DFT results

Heusler Co₂ZnGe by r²SCAN => shear modulus 84 GPa, Young's modulus 219 GPa